Computed values

GGA-PBE run on Y2Pd2Pb [P4/mbm] finished: crystallographic density D_x = 8.68 g/cm³, decomposition energy ΔE_d (compound minus competing phases) = -39 meV per atom, cohesive energy = 4.59 eV/atom, N(E_F) = 0.57 per eV per atom
PET-OMAD, anharmonic (SCPH) (on a structure that the potential relaxed and DFT didn't) run on CsBaP [P4/nmm], temperature: 300 finished: static frequency of the softest supercell mode at 300 K from SCPH with an MLIP = -4 cm-1, SCPH static frequency of the lowest cell-doubling phonon at 300 K with an MLIP = -4 cm-1, lowest static optical phonon frequency at Γ, if that mode is polar (SCPH, ML potential, 300 K) = 25 cm-1, anharmonicity measure σ^A at 300 K (SCPH, MLIP) = 0.30, F_vib(300 K, SCPH, MLIP) = -80.9 meV per atom
r2SCAN meta-GGA run on RbBOF2 [Cmc21] finished: pressure coefficient dν/dP of the highest optical mode at Γ = 2.94 cm⁻¹ per GPa, −∂ln ω/∂ln V of the highest-frequency phonon at Γ = 0.08, dω/dP of the highest Raman-active mode = 2.94 cm⁻¹ per GPa, lowest mode Grüneisen parameter among Γ-point phonons above 50 cm⁻¹ = 0.07, B (hydrostatic compression) = 31 GPa, maximum phonon frequency ω_max at the Gamma point (no NAC) = 1182 cm-1
r2SCAN meta-GGA run on Ba2OI2 [Ibam] finished: volume = 36.5 Å³/atom
Boltzmann equation in PET-MAD, on a structure that the potential relaxed and DFT didn't run on ScPO4 [I41/amd], temperature: 300, grain: 20 finished: ratio of coherences' conductivity κ_C to total lattice thermal conductivity at 300 K (Boltzmann equation, machine-learned force field) = 4 %, 4ph share of the total scattering rate of heat-carrying phonons at 300 K (phonon BTE with an ML potential) = 8 %, κ-weighted median phonon MFP (MLIP, BTE, 300 K) = 25.5 nm, orientationally averaged lattice thermal conductivity κ_lat with grain-boundary scattering (d = 20 nm, T = 300 K, ML potential, BTE) = 6.81 W/(m K)
r2SCAN meta-GGA run on CaB5As [P4mm] finished: crystallographic density D_x = 3.04 g/cm³, decomposition energy ΔE_d (compound minus competing phases) = 476 meV per atom, cohesive energy = 5.15 eV/atom, N(E_F) = 0.20 per eV per atom
r2SCAN meta-GGA run on YGe3 [Cmcm] finished: crystallographic density D_x = 6.15 g/cm³, N(E_F) = 0.28 per eV per atom
r2SCAN meta-GGA run on KNa2Al3F12 [C2] finished: calculated lowest direct bandgap = 7.44 eV
DD-r2SCANH with spin-orbit coupling run on YSI [Pmmn] finished: DD-r²SCANH direct–fundamental gap difference E_g,dir − E_g = 0.00 eV
r2SCAN+rVV10 run on CsAgCdS2 [Cmme] finished: crystallographic density D_x = 5.02 g/cm³, decomposition energy ΔE_d (compound minus competing phases) = -11 meV per atom, cohesive energy = 3.14 eV/atom
r2SCAN+rVV10, from the Fermi surface run on PbTa2Te4 [R-3m] finished: direction-averaged plasma frequency = 3.17 eV
r2SCAN+rVV10 run on CuAg3Al9 [I4mm] finished: maximum plasma frequency over all directions = 8.09 eV, plasma frequency anisotropy (ω_p,max − ω_p,min) = 3.76 eV
Pollmann-Büttner model on r2SCAN+rVV10, with the ions' screening run on 10H-plumbous iodide [P3m1] finished: direct exciton binding energy including phonon screening = 0.0689 eV, exciton radius for the direct transition with phonon screening = 10.7 Å
r2SCAN meta-GGA run on YNb3O6 [P-62m] finished: volume = 12.8 Å³/atom
r2SCAN+rVV10 run on AgCd2InSe4 [Pmn21] finished: crystallographic density D_x = 5.65 g/cm³, decomposition energy ΔE_d (compound minus competing phases) = 2 meV per atom, cohesive energy = 3.02 eV/atom
r2SCAN meta-GGA run on Sr3(BO3)P [P63/mmc] finished: net magnetization = 0.00 μB per atom